Rb₂TiSb₂ (space group #72) by HSE → energy of formation -0.53 eV per atom
SrLaCoH6 (space group F-43m), neutral La vacancy, 36-atom cell by HSEsol → density of states within about 0.4 eV of the Fermi level 0.090 states/eV per atom, spin polarisation near the Fermi level 99.94 %, largest spin moment on one atom 0.939 μB
CoIr₂Ni₃GeSi₅ (space group #25) by r²SCAN → density 9.343 g/cm³, mean distance to the nearest neighbour 2.334 Å, lattice constant a 2.909 Å, lattice constant b 3.468 Å, lattice constant c 14.66 Å, mean distance from Co to its 6 nearest neighbours 2.419 Å
HfFePtAl (space group F-43m), neutral Hf-on-Al antisite, 32-atom cell, from the pure elements by HSE (remark: doubtful: it includes the strain energy of another functional's geometry) → defect formation energy 0.60 eV
Mg2Zn6S7Se (space group Cm) by r²SCAN → lattice constant a 26.26 Å, lattice constant b 3.879 Å, lattice constant c 6.728 Å
ScNbCo2 (space group P4/mmm), (110) surface, 6.4 Å film by LDA → net moment 0.04 μB per atom
(001) KAuS₃ surface (space group #15), d_slab = 6.9 Å by GGA-PBEsol → surface energy 0.10 J/m²
Ba₂InGa₃Ge₄ (space group #115), neutral Ga vacancy defect (5-fold site), periodic cell with 30 atoms by r²SCAN → density of states within about 0.4 eV of the Fermi level 0.294 states/eV per atom
MnCoGe (space group #189) by HSE → theoretical band gap 0.00 eV
CrCo₄Ga₃ (space group #123) by PBEsol+DMFT → largest lasting moment of a d shell in the paramagnet 2.047 μB, largest instantaneous moment of a d shell 2.761 μB
(110) Mg₃TaPd₄ surface (space group #123), d_slab = 4.1 Å by HSE12s → theoretical band gap 0.00 eV
Na₄InBr₅, thin film exposing the (100) face, slab thickness ca. 14 Å, Miller indices {310} referred to the underlying cubic lattice by vdW-DF3-opt2 → ionization potential 4.31 eV
(101̄0) VCu₂ surface (space group #191), d_slab = 17.9 Å by optB86b-vdW → density of states within about 0.2 eV of the Fermi level 0.769 states/eV per atom
elpasolite Cs₂NaErCl₆ by PBEsol+U → largest spin moment on one atom 2.939 μB
(101̄0) Zr₃Ti₃Ge₂Si surface (space group #189), d_slab = 18.2 Å by r²SCAN+SOC (remark: doubtful: it includes the strain energy of another functional's geometry) → surface energy 2.25 J/m²
SiBiTe₃, 2D form by HISS → theoretical widest gap near the Fermi level 2.276 eV, theoretical gap between filled and empty levels 2.276 eV
TiCu₂Al₄ (space group #160), Mo substituting for Ti, sublattice concentration 1/4 by r²SCAN → lattice constant a 2.814 Å, lattice constant c 45.01 Å, mean distance from the doped site to its 12 nearest neighbours 2.798 Å, change in volume per atom -0.603 %
CsRbInBr₅ (space group #47) by PBEsol+D3 → mean electron mass 0.44 electron masses
SrSn2As2 (space group R-3m), (11-20) surface, 6.3 Å film by HSE → theoretical smallest direct gap 1.214 eV
Hf₃NbMn₈ (space group #160), neutral Mn vacancy defect (site 1 of 4), periodic cell with 36 atoms by GGA-PBEsol → density of states within about 0.4 eV of the Fermi level 1.264 states/eV per atom, spin polarisation near the Fermi level 16.78 %, net spin moment of the cell 11.5 μB, largest spin moment on one atom 0.809 μB
Nb₅Mo (space group #65) by PET-OMAD-S (machine-learned potential) → energy of formation -0.04 eV per atom
CdAs2 (space group P41212), (001) surface, 20.6 Å film by LDA → ionization potential 4.83 eV
Sr₃Sn₄Sb (space group #140), neutral Sb antisite on the Sn site, periodic cell with 32 atoms by SCAN+rVV10 → density of states within about 0.4 eV of the Fermi level 0.431 states/eV per atom
Zr2TiN (space group Immm) by r²SCAN+SOC → volume 16.9 Å³ per atom